| compound | system | theory | remark | electron capture barrier E_b (classical, CCD, initial charge state q = +4) [eV] |
|---|---|---|---|---|
| m-HfO2 | interstitial tungsten, total magnetic moment 0 μB for q = +4 and 1 μB for q = +3 | r2SCAN | the spin is unsure; a lower electronic state was found; from an extrapolated curve; such barriers missed their lab check, and real ones can be far lower | 1.32 |